We ran HSE06 on a B-on-Al substitution in wurtzite aluminium nitride (charge +1, spin 1/2, about Cs symmetry, nucleus: Al with 4 N at 1.88 to 1.90 Å, 4.62 Å from the atom with the most spin, mean of 2 alike) and found that its quadrupole coupling constant CQ(²⁷Al) is 1.36 MHz, its asymmetry parameter η is 0.68, its Voronoi spin population of the atom is 0.003 electrons, its atomic p spin population ρp (PAW sphere) is 0.002 electrons and its d contribution to the site's PAW-sphere spin magnetisation is 0.001 electrons. We ran r²SCAN on HSE06 geometries on Ge on Al's site in alpha-Al2O3 (R-3c) (charge 0, spin 1/2, about C3 symmetry, nucleus: Al with 6 O at 1.86 to 1.97 Å, 2.75 Å from the atom with the most spin) (remark: this charge is never the stable one) and found that its quadrupole coupling constant CQ(²⁷Al) is 2.24 MHz and its Voronoi spin population of the atom is -0.001 electrons.